formula, symmetry, case, theory, result
ZnGa2GeN4, I-4, -, DFT-HSE06, net magnetic moment μ 0.0 μ_B/atom
Ti2MoC2N, P63/mmc, (10-11) slab, DFT-r2SCAN, surface formation energy 2.4 J m⁻²
CsIn3Te4, C2/c, -, r²SCAN+rVV10, mean atomic volume 41 Å³/atom
Pd5Cu2In2, Cmcm, -, DFT-PBEsol, ρ(300 K) for 8 nm × 8 nm wire 17.3 μΩ-cm